cubic Sc2O3 (Ia-3), Zr on Sc's site next to a vacancy of O, charge -1, on the Sc site with 6 O at 2.08 to 2.16 Å by DFT (r2SCAN) (remark: the vacancy's electrons may be shared out unevenly) -> Bader effective charge of an individual Sc atom at a distance of 2.8 Å from the defect center 1.85 e, Bader effective charge of an individual O atom at a distance of 3.2 Å from the defect center -1.39 e, Bader effective charge of an individual O atom at a distance of 3.3 Å from the defect center -1.40 e, mean Bader charge on 3 O atoms at 3.5 Å from the defect centre -1.40 e, Bader effective charge of an individual Sc atom at a distance of 3.5 Å from the defect center 2.01 e, mean Bader charge on 2 O atoms at 3.6 Å from the defect centre -1.39 e
dinickel silicide (Ni₂Si) (Pnma), Sc diffusion by exchange with a vacancy, on Ni's site, paired with a vacancy of Ni, axes b < a < c by DFT (r2SCAN) -> QTAIM charge of Sc in the ground-state configuration 1.52 e, magnetic moment of Sc in the lowest-energy state 0 μ_B, defect relaxation volume in the ground state 6.1 Å³, nearest scandium-nickel separation in the lowest-energy state 2.59 angstrom, nearest scandium-silicon separation in the lowest-energy state 2.61 angstrom